Computed values

Calculations on the etch step (*O)3Si(OCH3) + HF(g) + HF(g) → (*O)3SiF + CH3OH(g) + HF(g) (HF replacing OCH3, with a second HF as the proton's relay) on α-cristobalite SiO2(101) at 4.9 OCH3/nm² (periodic slab with a lateral area of 1.63 nm²) with HSE06-D3(BJ)//r2SCAN+rVV10 with a CCSD(T) cluster correction (remark: not checked against measurements) yield a co-adsorption energy of both molecules before reaction (negative if bound) of -0.84 eV, a reaction energy (from the separated reactants to the separated products) of -0.25 eV, a reaction energy (from the separated reactants to the adsorbed products, before desorption) of -1.26 eV and a desorption energy of both gaseous products of 1.01 eV.